Simulation summary

Co3CuIn2 (space group P3m1) by SevenNet-0 (machine-learned potential) => shear modulus (Hill average) 36.23 GPa, Young's modulus (Hill average) 100.3 GPa, elastic constant C11 212.1 GPa, elastic constant C12 161.5 GPa, elastic constant C13 92.04 GPa, elastic constant C33 198.0 GPa
Ag10Au2In3Sn (space group Pmmm) by MACE-MPA-0 (machine-learned potential) => shear modulus (Hill average) 17.43 GPa, Young's modulus (Hill average) 48.52 GPa, Poisson's ratio (Hill average) 0.392, longitudinal speed of sound in a polycrystal 3.052 km/s, transverse speed of sound in a polycrystal 1.288 km/s, elastic Debye temperature 162.1 K
SiSSe (space group P2), cell parameters taken from GeSSe by r2SCAN+D3(BJ) => shear modulus (Hill average) 18.04 GPa, Young's modulus (Hill average) 43.17 GPa, Poisson's ratio (Hill average) 0.197
Cs3RbK2Bi2 (space group P3m1) by PET-MAD-S 1.6 (machine-learned potential) => shear modulus (Hill average) 6.27 GPa, Young's modulus (Hill average) 15.39 GPa, elastic constant C11 18.81 GPa, elastic constant C12 6.34 GPa, elastic constant C13 4.11 GPa, elastic constant C33 17.99 GPa
FeCoNi4 (space group P21/m) by EAM (force field) => shear modulus (Hill average) 71.38 GPa, Young's modulus (Hill average) 187.4 GPa, Poisson's ratio (Hill average) 0.313, longitudinal speed of sound in a polycrystal 5.471 km/s, transverse speed of sound in a polycrystal 2.856 km/s, elastic Debye temperature 427.0 K
Li2TlAsS4 (space group I-42m) by PET-OMat-S (machine-learned potential) => shear modulus (Hill average) 11.77 GPa, Young's modulus (Hill average) 30.87 GPa, elastic constant C11 50.35 GPa, elastic constant C12 27.87 GPa, elastic constant C13 19.08 GPa, elastic constant C33 28.46 GPa
CoPt6Sn (space group P4/mmm) by PET-OMat-S (machine-learned potential) => shear modulus (Hill average) 52.41 GPa, Young's modulus (Hill average) 144.7 GPa, elastic constant C11 256.1 GPa, elastic constant C12 176.7 GPa, elastic constant C13 174.4 GPa, elastic constant C33 246.5 GPa
MgGa2GeN4 (space group Pmm2) by PET-OMAD-S (machine-learned potential) => shear modulus (Hill average) 86.82 GPa, Young's modulus (Hill average) 220.3 GPa, Poisson's ratio (Hill average) 0.269, longitudinal speed of sound in a polycrystal 7.260 km/s, transverse speed of sound in a polycrystal 4.084 km/s, elastic Debye temperature 596.6 K
Ga5BP4Sb2 (space group Pmm2) by PET-OMat-S (machine-learned potential) => shear modulus (Hill average) 37.34 GPa, Young's modulus (Hill average) 94.00 GPa, Poisson's ratio (Hill average) 0.259, Vickers hardness (empirical estimate) 5.638 GPa, longitudinal speed of sound in a polycrystal 4.971 km/s, transverse speed of sound in a polycrystal 2.836 km/s
PbO (lead monoxide) (space group Fm-3m), cell parameters taken from BaO by N12 => shear modulus (Hill average) 20.86 GPa, Young's modulus (Hill average) 53.09 GPa, elastic constant C11 51.68 GPa, elastic constant C12 32.51 GPa, elastic constant C44 34.86 GPa, Poisson's ratio (Hill average) 0.273
Ga5PSb4 (space group I-4), at 3 GPa by r2SCAN meta-GGA => shear modulus (Hill average) 40.18 GPa, Young's modulus (Hill average) 101.6 GPa, elastic constant C11 117.2 GPa, elastic constant C12 44.34 GPa, elastic constant C13 53.46 GPa
LiVPtHg (space group F-43m), cell parameters taken from LiVPtZn by PET-OMat-S+D3(BJ) (machine-learned potential) => shear modulus (Hill average) 38.23 GPa, Young's modulus (Hill average) 109.9 GPa, elastic constant C11 302.8 GPa, elastic constant C12 284.9 GPa, elastic constant C44 89.04 GPa, Poisson's ratio (Hill average) 0.437
HfTaTi2O8 (space group C2/m) by PET-OMat-S (machine-learned potential) => shear modulus (Hill average) 98.63 GPa, Young's modulus (Hill average) 254.9 GPa, Poisson's ratio (Hill average) 0.292, longitudinal speed of sound in a polycrystal 6.947 km/s, transverse speed of sound in a polycrystal 3.763 km/s, elastic Debye temperature 552.5 K
Pt2NiAl3 (space group P-4m2) by PET-OMat-S (machine-learned potential) => shear modulus (Hill average) 21.52 GPa, Young's modulus (Hill average) 61.28 GPa, elastic constant C11 156.2 GPa, elastic constant C12 114.7 GPa, elastic constant C13 125.6 GPa, elastic constant C33 164.8 GPa
TiPtSi (space group P-62m) by r2SCAN meta-GGA => shear modulus (Hill average) 100.3 GPa, Young's modulus (Hill average) 258.5 GPa, elastic constant C11 346.7 GPa, elastic constant C12 146.7 GPa, elastic constant C13 137.4 GPa, elastic constant C33 297.1 GPa
SrCa3O4 (space group Pm-3m) by SevenNet-l3i5 (machine-learned potential) => shear modulus (Hill average) 63.95 GPa, Young's modulus (Hill average) 157.6 GPa, elastic constant C11 187.5 GPa, elastic constant C12 53.16 GPa, elastic constant C44 61.91 GPa, Poisson's ratio (Hill average) 0.232
Zr2HfTaC2N2 (space group C2/m) by SevenNet-0 (machine-learned potential) => shear modulus (Hill average) 116.3 GPa, Young's modulus (Hill average) 303.0 GPa, Poisson's ratio (Hill average) 0.302, longitudinal speed of sound in a polycrystal 6.353 km/s, transverse speed of sound in a polycrystal 3.384 km/s, elastic Debye temperature 489.8 K
CoPd4Al5 (space group P4/mmm) by MACE-MPA-0 (machine-learned potential) => shear modulus (Hill average) 52.32 GPa, Young's modulus (Hill average) 141.5 GPa, elastic constant C11 203.7 GPa, elastic constant C12 130.9 GPa, elastic constant C13 146.4 GPa, elastic constant C33 184.4 GPa
Cd2Hg4Se3Te3 (space group P3m1) by DFT (PBEsol) => shear modulus (Hill average) 14.05 GPa, Young's modulus (Hill average) 38.24 GPa, elastic constant C11 69.34 GPa, elastic constant C12 36.51 GPa, elastic constant C13 31.66 GPa, elastic constant C33 73.51 GPa
TiPtGe (space group P4/nmm) by PET-OMAD-S (machine-learned potential) => shear modulus (Hill average) 39.18 GPa, Young's modulus (Hill average) 107.3 GPa, elastic constant C11 185.7 GPa, elastic constant C12 132.0 GPa, elastic constant C13 106.7 GPa, elastic constant C33 178.3 GPa
Hf4MnCu (space group P4/mmm) by PET-OMat-S (machine-learned potential) => shear modulus (Hill average) 42.78 GPa, Young's modulus (Hill average) 114.8 GPa, elastic constant C11 206.7 GPa, elastic constant C12 77.90 GPa, elastic constant C13 87.65 GPa, elastic constant C33 169.2 GPa
WNi4Al3 (space group I4/mmm) by PET-OMat-S (machine-learned potential) => shear modulus (Hill average) 68.77 GPa, Young's modulus (Hill average) 182.3 GPa, elastic constant C11 307.7 GPa, elastic constant C12 62.24 GPa, elastic constant C13 149.1 GPa, elastic constant C33 233.7 GPa
C22H15Br2O6P (space group P1) by SevenNet-0+D3(BJ) (machine-learned potential) => shear modulus (Hill average) 5.41 GPa, Young's modulus (Hill average) 14.12 GPa, Poisson's ratio (Hill average) 0.305
BaRa2Sc3Si3H3 (space group R3) by PET-MAD-S 1.6 (machine-learned potential) => shear modulus (Hill average) 17.48 GPa, Young's modulus (Hill average) 45.41 GPa, elastic constant C11 86.92 GPa, elastic constant C12 49.88 GPa, elastic constant C13 27.81 GPa, elastic constant C33 29.41 GPa
ZrAlNi6 (space group P4/mmm), cell parameters taken from ZrCoNi6 by MACE-MPA-0 (machine-learned potential) => shear modulus (Hill average) 79.64 GPa, Young's modulus (Hill average) 209.1 GPa, elastic constant C11 300.6 GPa, elastic constant C12 103.5 GPa, elastic constant C13 154.1 GPa, elastic constant C33 247.8 GPa
MnCo8Pt2Pd (space group Amm2) by MACE-MPA-0 (machine-learned potential) => shear modulus (Hill average) 100.8 GPa, Young's modulus (Hill average) 257.0 GPa, Poisson's ratio (Hill average) 0.275, longitudinal speed of sound in a polycrystal 5.350 km/s, transverse speed of sound in a polycrystal 2.983 km/s, elastic Debye temperature 426.2 K
Xe (space group Fm-3m) by rVV10 => shear modulus (Hill average) 3.15 GPa, Young's modulus (Hill average) 8.08 GPa, elastic constant C11 8.48 GPa, elastic constant C12 4.97 GPa, elastic constant C44 4.67 GPa
SnGe2Si13 (space group P-42m) by DFT (PBEsol) => shear modulus (Hill average) 56.15 GPa, Young's modulus (Hill average) 138.3 GPa, elastic constant C11 142.5 GPa, elastic constant C12 57.79 GPa, elastic constant C13 57.48 GPa
TaNbCo2Al4 (space group P-4m2) by PET-OMat-S (machine-learned potential) => shear modulus (Hill average) 42.48 GPa, Young's modulus (Hill average) 114.6 GPa, elastic constant C11 177.9 GPa, elastic constant C12 142.1 GPa, elastic constant C13 101.7 GPa, elastic constant C33 133.8 GPa
Li2WS4 (space group I-42m) by DFT-LDA (remark: doubtful: it relaxed to a cell whose proportions differ from the given one's by over 8%) => shear modulus (Hill average) 9.06 GPa, Young's modulus (Hill average) 23.56 GPa, elastic constant C11 48.51 GPa, elastic constant C12 9.04 GPa, elastic constant C13 15.80 GPa, elastic constant C33 17.59 GPa
Ba2AlSnP (space group P21/m) by DFT (PBEsol) => shear modulus (Hill average) 16.42 GPa, Young's modulus (Hill average) 41.36 GPa, Poisson's ratio (Hill average) 0.259, longitudinal speed of sound in a polycrystal 3.370 km/s, transverse speed of sound in a polycrystal 1.921 km/s, elastic Debye temperature 196.8 K
He (space group Fm-3m), at 4 GPa by DFT-LDA => shear modulus (Hill average) 10.82 GPa, Young's modulus (Hill average) 28.23 GPa, elastic constant C11 31.73 GPa, elastic constant C12 20.28 GPa, elastic constant C44 16.54 GPa